compound	symmetry	system	functional	remark	isotope shift of the harmonic wavenumber (³⁰Si in place of ²⁸Si at the defect's Si) [cm-1]
cubic Y<sub>2</sub>O<sub>3</sub>	Ia-3	complex of silicon at the yttrium position and an interstitial hydrogen atom, charge 0, C3 symmetry, local vibrational mode: the 4th highest of 4	r²SCAN	its lab check passed, but had no case like this; the structure may be metastable in r2SCAN	-3.8